Relaxed structures from a DFT study of these cases:
- a 2-atom Ru cluster on monolayer MoTe2
- a single Ru adatom on monolayer MoTe2
- a 3-atom Ru cluster on monolayer MoTe2
- a 4-atom Ru cluster on monolayer MoTe2
- a 5-atom Ru cluster on monolayer MoTe2
- a 6-atom Ru cluster on monolayer MoTe2

They can include metastable forms and reference structures, such as a clean host or a free molecule. Learned potentials proposed many of the starting structures, and made any amorphous part.

A slab (Mo16Ru5Te32, net moment 6 μB), relaxed in r2SCAN+rVV10:
53
Lattice="14.1584 0 0 7.0792 12.2615 0 0 0 22.1" pbc="T T F"
Te 5.356 1.064 1.94
Te 14.218 10.237 1.94
Te 8.854 1.024 2.028
Te 12.394 1.02 2.031
Te 1.729 1.059 1.961
Te 3.534 4.089 2.03
Te 7.074 4.098 2.018
Te 10.62 4.092 2.031
Te 14.159 4.088 2.002
Te 5.295 7.144 2.012
Te 8.827 7.112 1.962
Te 12.4 7.098 1.961
Te 15.927 7.147 2.03
Te 7.033 10.219 1.962
Te 10.622 10.22 1.998
Te 17.705 10.208 2.018
Mo 3.559 0.205 3.712
Mo 8.681 9.099 3.742
Mo 12.576 9.11 3.712
Mo 5.315 3.049 3.804
Mo 8.838 3.077 3.814
Mo 12.409 3.077 3.812
Mo 15.908 3.063 3.808
Mo 3.544 6.134 3.824
Mo 14.146 6.114 3.808
Mo 7.063 6.154 3.807
Mo 10.612 6.176 3.809
Mo 5.321 9.17 3.807
Mo 15.916 9.21 3.804
Mo 7.115 12.232 3.809
Mo 14.12 12.239 3.791
Mo 17.703 12.247 3.814
Te 10.624 10.221 5.052
Te 8.841 1.017 5.584
Te 12.394 1.022 5.588
Te 3.538 4.073 5.6
Te 7.066 4.097 5.599
Te 10.621 4.091 5.588
Te 14.164 4.09 5.617
Te 5.306 7.151 5.626
Te 15.915 7.158 5.6
Te 17.7 10.201 5.599
Te 1.751 1.03 5.653
Te 5.359 1.038 5.691
Te 8.844 7.1 5.687
Te 12.386 7.132 5.653
Te 7.032 10.24 5.687
Te 14.197 10.253 5.691
Ru 9.168 9.38 6.914
Ru 12.018 9.373 6.923
Ru 10.587 11.852 6.923
Ru 10.801 9.015 8.884
Ru 9.668 10.978 8.884

A slab (Mo16Ru5Te32, net moment 4 μB), relaxed in r2SCAN+rVV10:
53
Lattice="14.1584 0 0 7.0792 12.2615 0 0 0 22.1" pbc="T T F"
Te 12.401 0.916 1.909
Te 8.844 0.95 1.941
Te 7.021 4.115 1.941
Te 10.638 4.108 1.95
Te 8.784 7.221 1.915
Te 1.768 1.01 2.039
Te 5.311 1.02 2.047
Te 3.534 4.08 2.015
Te 14.22 4.114 1.965
Te 5.305 7.149 2.046
Te 12.425 7.19 1.979
Te 15.937 7.16 2.025
Te 7.081 10.212 2.023
Te 10.61 10.228 2.038
Te 14.139 10.21 2.039
Te 17.69 10.208 2.048
Mo 12.583 2.872 3.686
Mo 8.682 2.961 3.679
Mo 10.543 6.401 3.719
Mo 7.109 -0.001 3.821
Mo 10.628 0.049 3.807
Mo 1.772 3.064 3.814
Mo 5.314 3.093 3.812
Mo 3.526 6.109 3.823
Mo 7.141 6.115 3.801
Mo 14.16 6.13 3.814
Mo 5.327 9.204 3.827
Mo 8.842 9.188 3.822
Mo 12.358 9.193 3.829
Mo 15.908 9.188 3.831
Mo 21.21 12.248 3.816
Mo 10.616 12.258 3.838
Te 10.668 4.122 4.924
Te 1.754 1.02 5.612
Te 5.325 1.036 5.604
Te 3.537 4.072 5.618
Te 7.089 4.1 5.637
Te 14.175 4.098 5.642
Te 5.319 7.137 5.584
Te 15.933 7.149 5.618
Te 7.086 10.222 5.621
Te 10.605 10.219 5.634
Te 14.138 10.22 5.616
Te 17.695 10.225 5.594
Te 8.872 1.019 5.66
Te 12.382 0.988 5.69
Te 8.801 7.179 5.715
Te 12.423 7.161 5.688
Ru 12 3.347 6.914
Ru 9.272 3.356 6.89
Ru 10.62 5.634 6.949
Ru 9.494 4.468 8.916
Ru 11.748 4.475 8.921

A slab (Mo16Ru5Te32), relaxed in r2SCAN+rVV10:
53
Lattice="14.1584 0 0 7.0792 12.2615 0 0 0 22.1" pbc="T T F"
Te 5.502 0.864 0.398
Te 7.316 3.998 0.4
Te 3.186 4.295 1.738
Te 8.993 0.939 1.771
Te 1.547 1.015 1.785
Te 5.2 7.347 1.79
Te 12.408 7.142 1.856
Te 10.713 4.036 2.019
Te 8.833 7.153 2.029
Te 10.61 10.231 2.026
Te 14.248 10.165 2.021
Te 12.378 0.949 2.163
Te 14.09 4.043 2.17
Te 15.932 7.244 2.156
Te 7.087 10.213 2.194
Te 17.757 10.266 2.164
Ru 4.011 1.818 2.297
Ru 6.68 2.273 2.256
Ru 5.743 4.815 2.294
Ru 8.277 4.614 2.749
Ru 12.527 11.984 2.746
Mo 1.772 2.814 3.832
Mo 10.772 6.185 3.791
Mo 14.023 6.225 3.844
Mo 3.735 6.252 3.827
Mo 12.412 9.035 3.791
Mo 7.634 0.046 3.914
Mo 3.084 0.07 3.882
Mo 9.085 2.562 3.916
Mo 12.351 2.944 3.949
Mo 6.789 6.485 3.882
Mo 8.884 9.178 3.917
Mo 16.017 9.285 3.948
Mo 0.074 0.047 3.954
Mo 4.848 3.333 3.963
Mo 5.307 9.111 3.955
Mo 17.713 12.255 4.012
Te 5.34 0.988 5.275
Te 7.122 4.076 5.281
Te 10.597 4.097 5.626
Te 14.158 4.107 5.61
Te 8.865 7.097 5.622
Te 15.914 7.15 5.62
Te 10.674 10.229 5.626
Te 14.137 10.23 5.622
Te 12.356 7.171 5.737
Te 7.125 10.192 5.705
Te 12.425 0.982 5.794
Te 17.752 10.209 5.794
Te 1.708 1.063 5.919
Te 3.322 4.21 5.859
Te 5.237 7.181 5.913
Te 8.959 0.958 6.058

A slab (Mo16Ru5Te32, net moment 2 μB), relaxed in PBEsol:
53
Lattice="13.9651 0 0 6.9826 12.0942 0 0 0 21.7983" pbc="T T F"
Te 5.23 0.922 1.804
Te 1.75 1.003 1.94
Te 8.746 0.973 1.914
Te 12.261 1.016 1.944
Te 10.53 4.031 1.906
Te 13.975 4.039 1.915
Te 7.065 4.059 1.894
Te 12.166 7.062 1.919
Te 15.644 7.101 1.884
Te 13.939 10.08 1.925
Te 17.481 10.063 1.932
Te 3.535 4.072 1.996
Te 5.253 7.073 1.996
Te 6.976 10.089 1.957
Te 10.424 10.072 1.98
Te 8.648 7.022 2.066
Mo 5.443 2.845 3.629
Mo 6.939 0.019 3.709
Mo 8.808 3.006 3.691
Mo 12.248 3.035 3.748
Mo 15.651 2.996 3.726
Mo 13.927 6.062 3.714
Mo 17.367 6.258 3.73
Mo 12.202 9.063 3.743
Mo 15.692 9.098 3.728
Mo 17.49 12.079 3.719
Mo 0.016 0 3.77
Mo 3.53 0.043 3.751
Mo 6.876 5.945 3.83
Mo 10.49 5.995 3.755
Mo 5.26 9.104 3.79
Mo 8.664 9.107 3.804
Te 3.712 4.032 5.135
Te 8.759 0.964 5.497
Te 12.227 1.021 5.548
Te 10.476 10.094 5.549
Te 13.941 10.12 5.524
Te 1.774 0.995 5.613
Te 5.23 1.014 5.612
Te 7.076 3.728 5.61
Te 10.492 3.998 5.558
Te 13.973 4.082 5.597
Te 8.718 7.025 5.556
Te 12.186 7.06 5.552
Te 15.526 7.16 5.561
Te 6.966 10.117 5.623
Te 17.431 10.11 5.553
Te 5.119 7.186 5.733
Ru 2.234 3.238 6.892
Ru 6.844 5.794 6.885
Ru 17.21 5.754 6.88
Ru 4.4 2.727 7.687
Ru 4.997 4.878 8.049

A slab (Mo16Ru5Te32, net moment 2 μB), relaxed in rev-vdW-DF2:
53
Lattice="14.1524 0 0 7.0762 12.2564 0 0 0 22.0907" pbc="T T F"
Te 5.304 0.944 1.861
Te 7.157 4.106 1.943
Te 10.67 4.086 1.948
Te 15.851 7.202 1.924
Te 1.773 1.008 1.977
Te 8.863 0.984 1.959
Te 12.424 1.026 1.994
Te 3.579 4.126 2.016
Te 14.155 4.094 1.951
Te 5.331 7.173 2.032
Te 12.333 7.157 1.975
Te 7.075 10.222 2.003
Te 10.568 10.207 2.029
Te 14.123 10.217 1.971
Te 17.712 10.195 1.986
Te 8.769 7.118 2.109
Mo 5.5 2.899 3.687
Mo 8.932 3.043 3.741
Mo 3.571 0.046 3.805
Mo 7.036 0.015 3.765
Mo 15.853 3.031 3.759
Mo 12.412 3.081 3.797
Mo 10.627 6.073 3.808
Mo 14.125 6.135 3.766
Mo 17.606 6.348 3.764
Mo 5.34 9.221 3.84
Mo 12.368 9.19 3.8
Mo 15.89 9.217 3.783
Mo 17.719 12.242 3.774
Mo 7.099 12.252 3.821
Mo 6.968 6.028 3.877
Mo 8.786 9.227 3.857
Te 3.72 4.1 5.169
Te 8.876 0.98 5.56
Te 12.394 1.034 5.601
Te 10.635 4.051 5.617
Te 8.831 7.117 5.62
Te 12.354 7.149 5.606
Te 15.752 7.245 5.618
Te 10.616 10.232 5.612
Te 17.667 10.239 5.606
Te 14.126 10.256 5.593
Te 1.8 1.019 5.671
Te 5.298 1.036 5.671
Te 7.17 3.792 5.655
Te 14.169 4.127 5.651
Te 7.064 10.25 5.682
Te 5.193 7.271 5.788
Ru 2.314 3.278 7.004
Ru 17.457 5.814 6.967
Ru 6.928 5.861 6.964
Ru 4.45 2.774 7.84
Ru 5.068 4.947 8.139

A slab (Mo16Ru5Te32, net moment 3.9 μB), relaxed in PBEsol:
53
Lattice="13.9651 0 0 6.9826 12.0942 0 0 0 21.7983" pbc="T T F"
Te 1.699 1.044 1.875
Te 5.298 1.046 1.873
Te 13.974 4.037 1.935
Te 8.701 7.011 1.88
Te 12.228 6.996 1.875
Te 6.93 10.078 1.879
Te 10.467 10.074 1.942
Te 14.029 10.112 1.872
Te 8.733 1.01 1.974
Te 12.227 0.999 1.98
Te 3.495 4.031 1.973
Te 6.972 4.045 1.967
Te 10.47 4.043 1.98
Te 5.224 7.048 1.964
Te 15.713 7.059 1.973
Te 17.463 10.063 1.967
Mo 3.503 0.251 3.652
Mo 10.463 6.126 3.748
Mo 8.508 8.944 3.688
Mo 12.444 8.955 3.652
Mo 7.046 12.046 3.748
Mo 5.245 2.993 3.765
Mo 8.708 3.034 3.767
Mo 12.252 3.043 3.756
Mo 15.691 3.007 3.753
Mo 3.492 6.048 3.777
Mo 13.941 6.038 3.753
Mo 6.986 6.075 3.767
Mo 5.262 9.059 3.767
Mo 15.689 9.093 3.764
Mo 13.925 12.071 3.756
Mo 17.455 12.071 3.767
Te 10.467 10.074 4.911
Te 12.237 1.003 5.531
Te 10.478 4.049 5.531
Te 1.718 1.022 5.62
Te 8.727 1.008 5.553
Te 3.485 4.014 5.56
Te 6.968 4.045 5.566
Te 13.977 4.038 5.572
Te 12.218 7.024 5.62
Te 5.234 7.053 5.587
Te 15.693 7.059 5.56
Te 17.461 10.059 5.565
Te 5.279 1.016 5.655
Te 8.728 7.002 5.678
Te 6.936 10.105 5.678
Te 13.994 10.111 5.655
Ru 9.13 9.303 6.894
Ru 11.804 9.263 6.877
Ru 10.433 11.638 6.877
Ru 10.695 8.914 8.872
Ru 9.577 10.851 8.872

A slab (Mo16Ru5Te32, net moment 4 μB), relaxed in rev-vdW-DF2:
53
Lattice="14.1524 0 0 7.0762 12.2564 0 0 0 22.0907" pbc="T T F"
Te 1.721 1.061 1.919
Te 5.367 1.062 1.918
Te 8.818 7.102 1.925
Te 12.394 7.088 1.919
Te 7.021 10.214 1.924
Te 14.218 10.245 1.918
Te 8.852 1.025 2.023
Te 12.391 1.013 2.027
Te 3.542 4.084 2.022
Te 7.069 4.096 2.009
Te 10.611 4.096 2.027
Te 14.157 4.088 1.98
Te 5.295 7.143 2.015
Te 15.922 7.153 2.022
Te 10.606 10.209 1.958
Te 17.696 10.202 2.009
Mo 3.548 0.246 3.696
Mo 8.626 9.066 3.732
Mo 12.602 9.078 3.696
Mo 5.323 3.035 3.817
Mo 15.894 3.049 3.805
Mo 8.823 3.077 3.821
Mo 12.416 3.083 3.81
Mo 3.538 6.128 3.83
Mo 7.088 6.143 3.82
Mo 14.126 6.112 3.805
Mo 10.604 6.209 3.798
Mo 5.326 9.195 3.82
Mo 15.904 9.22 3.816
Mo 7.141 12.207 3.798
Mo 14.112 12.233 3.806
Mo 17.691 12.231 3.821
Te 10.606 10.208 4.957
Te 8.844 1.02 5.61
Te 12.404 1.015 5.59
Te 3.532 4.066 5.616
Te 7.064 4.096 5.631
Te 10.619 4.106 5.59
Te 14.161 4.091 5.635
Te 5.308 7.15 5.638
Te 15.902 7.154 5.616
Te 17.693 10.198 5.631
Te 1.747 1.031 5.673
Te 5.345 1.025 5.706
Te 8.848 7.102 5.732
Te 12.382 7.125 5.673
Te 7.036 10.239 5.732
Te 14.174 10.244 5.707
Ru 9.264 9.435 6.967
Ru 11.948 9.397 6.951
Ru 10.574 11.776 6.951
Ru 10.836 9.037 8.96
Ru 9.707 10.992 8.96

A slab (Mo16Ru6Te32, net moment 4 μB), relaxed in r2SCAN+rVV10:
54
Lattice="14.1584 0 0 7.0792 12.2615 0 0 0 22.1" pbc="T T F"
Te 1.774 1.019 1.948
Te 7.088 4.057 1.941
Te 8.88 7.161 1.938
Te 5.326 1.003 1.97
Te 8.859 1.027 1.998
Te 12.367 1.031 1.965
Te 3.527 4.086 1.983
Te 10.614 4.091 1.99
Te 14.139 4.101 1.964
Te 12.39 7.141 1.999
Te 7.074 10.229 1.984
Te 10.643 10.212 1.971
Te 5.267 7.178 2.07
Te 15.919 7.175 2.093
Te 14.2 10.195 2.054
Te 17.673 10.215 2.091
Mo 7.144 6.099 3.71
Mo 7.094 0.024 3.795
Mo 14.152 0.043 3.751
Mo 10.632 0.055 3.818
Mo 5.327 3.049 3.758
Mo 15.886 3.05 3.751
Mo 8.846 3.076 3.785
Mo 12.395 3.063 3.775
Mo 10.605 6.13 3.785
Mo 14.118 6.09 3.818
Mo 17.638 6.059 3.837
Mo 8.872 9.184 3.759
Mo 12.377 9.173 3.796
Mo 19.498 9.284 3.836
Mo 10.621 12.26 3.765
Mo 15.922 9.2 3.893
Te 5.395 7.103 5.463
Te 1.768 1.022 5.554
Te 5.307 1.02 5.569
Te 8.844 1.057 5.599
Te 12.417 1.059 5.592
Te 3.519 3.908 5.564
Te 14.14 4.044 5.593
Te 7.055 4.114 5.588
Te 10.623 4.085 5.573
Te 12.356 7.14 5.599
Te 8.814 7.16 5.593
Te 10.619 10.22 5.569
Te 7.223 10.323 5.563
Te 14.073 10.268 5.621
Te 15.829 7.007 5.744
Te 17.774 10.376 5.743
Ru 3.781 6.002 7.015
Ru 5.539 9.053 7.013
Ru 15.977 9.168 6.961
Ru 6.052 5.431 7.68
Ru 7.167 7.372 7.686
Ru 17.759 8.134 8.078

A slab (Mo16Ru6Te32, net moment 10 μB), relaxed in r2SCAN+rVV10:
54
Lattice="14.1584 0 0 7.0792 12.2615 0 0 0 22.1" pbc="T T F"
Te 1.821 1.032 1.954
Te 5.31 1.013 2.009
Te 8.798 1.032 1.955
Te 12.388 1.022 1.998
Te 3.535 4.085 2.026
Te 7.083 4.085 2.026
Te 10.584 4.127 1.954
Te 14.193 4.126 1.954
Te 5.309 7.157 2.026
Te 8.857 7.157 2.008
Te 12.389 7.159 2.024
Te 15.921 7.157 2.01
Te 7.096 10.168 1.954
Te 10.624 10.215 2.024
Te 14.153 10.215 2.024
Te 17.682 10.169 1.955
Mo 12.388 3.288 3.732
Mo 7.272 12.15 3.732
Mo 17.506 12.151 3.733
Mo 3.535 0.006 3.806
Mo 7.084 0.006 3.807
Mo 5.309 3.047 3.808
Mo 8.889 3.043 3.8
Mo 15.888 3.042 3.801
Mo 7.096 6.14 3.808
Mo 10.615 6.124 3.806
Mo 14.162 6.123 3.807
Mo 17.682 6.14 3.808
Mo 8.841 9.196 3.806
Mo 12.389 9.196 3.824
Mo 15.936 9.197 3.807
Mo 19.468 9.242 3.8
Te 12.389 1.022 5.006
Te 5.309 1.011 5.603
Te 3.537 4.086 5.581
Te 7.082 4.086 5.581
Te 12.389 7.144 5.606
Te 5.31 7.155 5.581
Te 8.859 7.158 5.603
Te 15.919 7.158 5.603
Te 10.612 10.222 5.606
Te 14.166 10.222 5.607
Te 1.824 1.054 5.692
Te 8.794 1.055 5.692
Te 10.563 4.118 5.691
Te 14.214 4.118 5.692
Te 7.078 10.154 5.691
Te 17.7 10.153 5.693
Ru 10.975 0.206 6.894
Ru 13.8 0.205 6.899
Ru 12.387 2.653 6.899
Ru 11.158 1.728 8.909
Ru 13.609 1.728 8.913
Ru 19.464 11.866 8.91

A slab (Mo16Ru6Te32), relaxed in r2SCAN+rVV10:
54
Lattice="14.1584 0 0 7.0792 12.2615 0 0 0 22.1" pbc="T T F"
Te 8.844 0.892 0.301
Te 7.055 4.3 0.382
Te 10.649 4.299 0.38
Te 15.928 7.169 1.846
Te 8.848 7.303 1.807
Te 5.174 0.921 1.896
Te 12.525 0.922 1.895
Ru 7.468 2.304 2.006
Ru 10.229 2.3 2
Te 3.563 4.035 2.052
Te 14.136 4.036 2.053
Te 5.347 7.201 2.062
Te 12.348 7.2 2.065
Te 14.103 10.286 2.101
Te 17.753 10.287 2.101
Te 1.77 0.967 2.215
Te 7.141 10.254 2.193
Te 10.558 10.254 2.189
Ru 8.854 4.567 2.259
Ru 6.087 4.698 2.744
Ru 11.612 4.695 2.744
Ru 15.927 12.205 2.708
Mo 14.274 6.199 3.772
Mo 17.583 6.199 3.772
Mo 15.929 9.09 3.777
Mo 5.168 2.643 3.939
Mo 12.527 2.642 3.94
Mo 7.391 6.54 3.901
Mo 10.301 6.538 3.901
Mo 14.15 0.001 4.044
Mo 6.729 0.145 4.001
Mo 10.969 0.145 4
Mo 8.855 2.445 4.009
Mo 1.77 3.01 3.95
Mo 8.853 9.215 4.042
Mo 5.4 9.254 3.965
Mo 12.296 9.255 3.966
Mo 10.628 12.26 4.044
Te 7.099 4.095 5.267
Te 10.601 4.099 5.274
Te 3.567 4.12 5.623
Te 14.131 4.12 5.622
Te 5.305 7.123 5.62
Te 12.391 7.122 5.618
Te 14.182 10.199 5.642
Te 17.675 10.199 5.642
Te 15.928 7.156 5.669
Te 1.77 1.05 5.805
Te 7.078 10.227 5.835
Te 10.621 10.228 5.837
Te 8.849 0.749 5.963
Te 8.848 7.277 6.03
Te 5.196 0.998 6.054
Te 12.501 0.998 6.054

A slab (Mo16Ru6Te32, net moment 4 μB), relaxed in PBEsol:
54
Lattice="13.9651 0 0 6.9826 12.0942 0 0 0 21.7983" pbc="T T F"
Te 1.747 1.007 1.889
Te 5.249 0.996 1.905
Te 8.741 1.012 1.926
Te 12.197 1.014 1.899
Te 3.479 4.042 1.93
Te 6.989 4.005 1.87
Te 10.47 4.034 1.919
Te 13.949 4.048 1.899
Te 12.222 7.041 1.927
Te 8.755 7.063 1.868
Te 6.968 10.084 1.931
Te 10.49 10.073 1.905
Te 5.196 7.079 2.034
Te 15.707 7.079 2.037
Te 14.015 10.05 1.997
Te 17.433 10.07 2.036
Mo 3.492 0 3.71
Mo 6.999 0.03 3.733
Mo 13.953 0.042 3.7
Mo 5.261 3.015 3.706
Mo 8.723 3.035 3.722
Mo 12.227 3.02 3.714
Mo 15.668 3.013 3.7
Mo 7.063 6.003 3.663
Mo 10.459 6.046 3.721
Mo 12.203 9.042 3.733
Mo 8.748 9.052 3.706
Mo 10.484 0.056 3.763
Mo 13.922 6.009 3.763
Mo 17.392 5.978 3.804
Mo 19.229 9.161 3.804
Mo 15.713 9.07 3.856
Te 5.344 6.993 5.424
Te 1.742 1.01 5.512
Te 5.235 1.007 5.522
Te 12.245 1.05 5.549
Te 3.472 3.842 5.532
Te 10.479 4.029 5.519
Te 13.941 3.988 5.549
Te 10.473 10.08 5.521
Te 7.137 10.189 5.532
Te 8.721 1.047 5.551
Te 6.967 4.045 5.558
Te 12.182 7.042 5.55
Te 8.709 7.061 5.56
Te 13.863 10.138 5.559
Te 15.596 6.904 5.709
Te 17.529 10.253 5.708
Ru 15.726 9.062 6.923
Ru 3.73 5.923 6.995
Ru 5.463 8.927 6.994
Ru 5.992 5.335 7.634
Ru 7.103 7.263 7.636
Ru 17.494 8.039 8.037

A slab (Mo16Ru6Te32, net moment 4 μB), relaxed in rev-vdW-DF2:
54
Lattice="14.1524 0 0 7.0762 12.2564 0 0 0 22.0907" pbc="T T F"
Te 1.773 1.02 1.937
Te 12.362 1.03 1.946
Te 7.081 4.058 1.918
Te 14.134 4.099 1.946
Te 8.872 7.159 1.918
Te 5.32 1.008 1.955
Te 8.855 1.027 1.97
Te 3.526 4.086 1.97
Te 10.608 4.089 1.967
Te 12.384 7.138 1.971
Te 7.07 10.223 1.97
Te 10.633 10.209 1.955
Te 14.201 10.185 2.042
Te 5.269 7.172 2.069
Te 15.913 7.169 2.075
Te 17.669 10.211 2.074
Mo 7.156 6.083 3.714
Mo 3.539 -0.001 3.766
Mo 7.096 0.028 3.787
Mo 14.142 0.042 3.752
Mo 10.623 0.059 3.812
Mo 5.329 3.055 3.76
Mo 8.837 3.074 3.774
Mo 12.389 3.061 3.768
Mo 15.88 3.053 3.753
Mo 10.601 6.13 3.774
Mo 14.106 6.09 3.812
Mo 17.622 6.053 3.843
Mo 8.863 9.177 3.76
Mo 12.369 9.162 3.787
Mo 19.49 9.29 3.843
Mo 15.932 9.187 3.9
Te 5.398 7.097 5.46
Te 1.765 1.023 5.571
Te 5.309 1.02 5.582
Te 8.839 1.061 5.611
Te 12.407 1.064 5.605
Te 3.518 3.905 5.591
Te 14.128 4.043 5.605
Te 7.057 4.104 5.617
Te 10.615 4.085 5.578
Te 12.346 7.136 5.61
Te 8.82 7.157 5.618
Te 10.616 10.213 5.582
Te 7.222 10.321 5.59
Te 14.066 10.264 5.616
Te 15.814 6.995 5.76
Te 17.77 10.384 5.76
Ru 15.96 9.17 6.994
Ru 3.798 6.014 7.075
Ru 5.536 9.025 7.075
Ru 6.068 5.42 7.726
Ru 7.185 7.356 7.727
Ru 17.733 8.146 8.127

A slab (Mo16Ru6Te32, net moment 4 μB), relaxed in PBEsol:
54
Lattice="13.9651 0 0 6.9826 12.0942 0 0 0 21.7983" pbc="T T F"
Te 1.779 1.013 1.89
Te 5.237 0.99 1.945
Te 8.695 1.013 1.89
Te 10.452 4.058 1.89
Te 13.987 4.058 1.89
Te 8.744 7.064 1.944
Te 12.22 7.058 1.945
Te 15.695 7.064 1.945
Te 6.994 10.047 1.89
Te 17.445 10.047 1.89
Te 10.477 10.077 1.945
Te 13.962 10.077 1.945
Te 12.22 1.008 2.004
Te 3.474 4.022 1.966
Te 6.999 4.022 1.966
Te 5.237 7.074 1.966
Mo 5.237 2.999 3.746
Mo 8.791 2.987 3.747
Mo 15.647 2.987 3.747
Mo 12.219 3.282 3.723
Mo 10.488 6.036 3.746
Mo 13.951 6.036 3.746
Mo 7.004 6.06 3.746
Mo 17.435 6.06 3.746
Mo 8.725 9.088 3.746
Mo 15.713 9.089 3.746
Mo 19.202 9.143 3.747
Mo 7.207 11.965 3.724
Mo 17.233 11.965 3.723
Mo 10.457 12.088 3.746
Mo 13.982 12.088 3.746
Mo 12.22 9.071 3.753
Te 12.22 1.008 4.965
Te 5.237 0.986 5.543
Te 3.485 4.028 5.522
Te 6.989 4.028 5.522
Te 5.237 7.062 5.522
Te 8.748 7.066 5.543
Te 15.691 7.066 5.543
Te 12.22 7.058 5.561
Te 10.477 10.077 5.561
Te 13.963 10.077 5.561
Te 1.824 1.039 5.667
Te 8.65 1.039 5.667
Te 10.408 4.084 5.667
Te 14.032 4.084 5.667
Te 6.995 9.995 5.667
Te 17.444 9.995 5.667
Ru 10.807 0.192 6.89
Ru 13.632 0.193 6.89
Ru 12.22 2.639 6.89
Ru 11.02 1.7 8.831
Ru 13.418 1.7 8.832
Ru 19.202 11.717 8.831

A slab (Mo16Ru6Te32, net moment 4 μB), relaxed in rev-vdW-DF2:
54
Lattice="14.1524 0 0 7.0762 12.2564 0 0 0 22.0907" pbc="T T F"
Te 1.808 1.025 1.933
Te 8.806 1.025 1.933
Te 10.591 4.117 1.933
Te 14.175 4.117 1.933
Te 7.092 10.178 1.933
Te 17.675 10.178 1.933
Te 5.307 1.006 1.991
Te 12.383 1.022 2.014
Te 3.523 4.077 2.014
Te 7.091 4.077 2.014
Te 5.307 7.166 2.014
Te 8.859 7.158 1.99
Te 12.383 7.154 1.996
Te 15.908 7.158 1.991
Te 10.618 10.212 1.996
Te 14.149 10.212 1.996
Mo 5.307 3.038 3.801
Mo 8.911 3.026 3.795
Mo 15.856 3.026 3.795
Mo 12.383 3.32 3.764
Mo 7.099 6.141 3.801
Mo 10.622 6.119 3.799
Mo 14.144 6.119 3.799
Mo 17.668 6.141 3.801
Mo 8.841 9.204 3.799
Mo 12.383 9.192 3.809
Mo 15.925 9.204 3.799
Mo 19.46 9.268 3.795
Mo 7.298 12.128 3.764
Mo 17.469 12.128 3.764
Mo 10.602 12.254 3.799
Mo 14.165 12.254 3.8
Te 12.383 1.021 5
Te 5.307 1.003 5.607
Te 3.529 4.08 5.58
Te 7.086 4.08 5.58
Te 5.307 7.16 5.58
Te 8.861 7.159 5.607
Te 12.383 7.151 5.619
Te 15.905 7.159 5.607
Te 10.615 10.213 5.619
Te 14.152 10.213 5.62
Te 1.838 1.05 5.72
Te 8.777 1.05 5.72
Te 10.556 4.13 5.72
Te 14.211 4.131 5.72
Te 7.086 10.14 5.72
Te 17.681 10.14 5.72
Ru 10.972 0.206 6.961
Ru 13.795 0.207 6.962
Ru 12.384 2.651 6.961
Ru 11.168 1.723 8.916
Ru 13.598 1.722 8.917
Ru 19.459 11.874 8.917
